DFT results

Ac4O2Se3F2 (P-3m1) by r²SCAN shifted to the HSE06 gap → direct absorption edge (α = 1 μm⁻¹) 3.43 eV, calculated absorption edge offset above E_g 0.13 eV, direct absorption edge (α = 10 μm⁻¹) 4.32 eV, direct absorption coefficient at 589 nm 0.00 per μm, ideal solar cell efficiency for a 0.5 μm thick absorber with direct absorption only 1.5 %
C3H9AlCl2OSi (P21/c) by r²SCAN+rVV10 shifted to the HSE06 gap → direct absorption edge (α = 1 μm⁻¹) 7.21 eV, calculated absorption edge offset above E_g 0.28 eV, direct absorption edge (α = 10 μm⁻¹) 8.19 eV, direct absorption coefficient at 589 nm 0.00 per μm, ideal solar cell efficiency for a 0.5 μm thick absorber with direct absorption only 0.0 %
IO6Pb2Rb (P21/c) by r²SCAN shifted to the HSE06 gap → direct absorption edge (α = 1 μm⁻¹) 3.99 eV, calculated absorption edge offset above E_g 0.21 eV, direct absorption edge (α = 10 μm⁻¹) 4.23 eV, direct absorption coefficient at 589 nm 0.00 per μm, ideal solar cell efficiency for a 0.5 μm thick absorber with direct absorption only 0.0 %
KPbAlCl6 (P312) by r²SCAN shifted to the HSE06 gap+SOC → direct absorption edge (α = 1 μm⁻¹) 4.47 eV, calculated absorption edge offset above E_g 0.04 eV, direct absorption edge (α = 10 μm⁻¹) 4.53 eV, direct absorption coefficient at 589 nm 0.00 per μm, ideal solar cell efficiency for a 0.5 μm thick absorber with direct absorption only 0.0 %
GaGeO3 (P-31m) by r²SCAN shifted to the HSE06 gap → direct absorption edge (α = 1 μm⁻¹) 4.07 eV, calculated absorption edge offset above E_g 0.14 eV, direct absorption edge (α = 10 μm⁻¹) 5.25 eV, direct absorption coefficient at 589 nm 0.00 per μm, ideal solar cell efficiency for a 0.5 μm thick absorber with direct absorption only 0.0 %
I2N2Sn (C2/m) by r²SCAN+rVV10 shifted to the HSE06 gap → direct absorption edge (α = 1 μm⁻¹) 2.99 eV, calculated absorption edge offset above E_g 0.29 eV, direct absorption edge (α = 10 μm⁻¹) 3.25 eV, direct absorption coefficient at 589 nm 0.00 per μm, ideal solar cell efficiency for a 0.5 μm thick absorber with direct absorption only 4.0 %
KFeCl3 (Pnma) by r²SCAN+U shifted to the HSE06 gap → direct absorption edge (α = 1 μm⁻¹) 3.98 eV, calculated absorption edge offset above E_g 0.07 eV, direct absorption edge (α = 10 μm⁻¹) 4.27 eV, direct absorption coefficient at 589 nm 0.00 per μm, ideal solar cell efficiency for a 0.5 μm thick absorber with direct absorption only 0.0 %
Sr9H14O2 (P-3) by r²SCAN shifted to the HSE06 gap → direct absorption edge (α = 1 μm⁻¹) 3.94 eV, calculated absorption edge offset above E_g 0.15 eV, direct absorption edge (α = 10 μm⁻¹) 4.47 eV, direct absorption coefficient at 589 nm 0.00 per μm, ideal solar cell efficiency for a 0.5 μm thick absorber with direct absorption only 0.1 %
AgGaSe4Si (I-4) by r²SCAN+rVV10 shifted to the HSE06 gap → direct absorption edge (α = 1 μm⁻¹) 2.92 eV, calculated absorption edge offset above E_g 0.27 eV, direct absorption edge (α = 10 μm⁻¹) 3.28 eV, direct absorption coefficient at 589 nm 0.00 per μm, ideal solar cell efficiency for a 0.5 μm thick absorber with direct absorption only 5.0 %
Br6CaRbV (P312) by r²SCAN+U+rVV10 shifted to the HSE06 gap → direct absorption edge (α = 1 μm⁻¹) 2.83 eV, calculated absorption edge offset above E_g 0.16 eV, direct absorption edge (α = 10 μm⁻¹) 4.03 eV, direct absorption coefficient at 589 nm 0.00 per μm, ideal solar cell efficiency for a 0.5 μm thick absorber with direct absorption only 4.9 %
LiNaRb2Te2 (Ibam) by r²SCAN+rVV10 shifted to the HSE06 gap → direct absorption edge (α = 1 μm⁻¹) 3.06 eV, calculated absorption edge offset above E_g 0.08 eV, direct absorption edge (α = 10 μm⁻¹) 3.83 eV, direct absorption coefficient at 589 nm 0.00 per μm, ideal solar cell efficiency for a 0.5 μm thick absorber with direct absorption only 3.8 %
KSbO(OH)4 (P-1) by r²SCAN shifted to the HSE06 gap → direct absorption edge (α = 1 μm⁻¹) 5.77 eV, calculated absorption edge offset above E_g 0.49 eV, direct absorption edge (α = 10 μm⁻¹) 6.43 eV, direct absorption coefficient at 589 nm 0.00 per μm, ideal solar cell efficiency for a 0.5 μm thick absorber with direct absorption only 0.0 %